Simulation summary

Crystal	Space group	System	Functional	Remark	Result
cubic KBaAs	F-43m	-	PBEsol	doubtful	directionally averaged hole effective mass (harmonic mean) 1.142 m_0
Rn	Fm-3m	-	PET-MAD-S 1.6+D3(BJ) (machine-learned potential)	-	bulk modulus B 3 GPa
orthorhombic Fe<sub>5</sub>PtPdNi	Amm2	(001)-plane biaxial strain: +1%	PBEsol	-	volume per atom 12 A^3/atom
Sr2VInAl2S8	P-42m	-	LDA	-	largest atomic spin magnetic moment 1.750 Bohr magnetons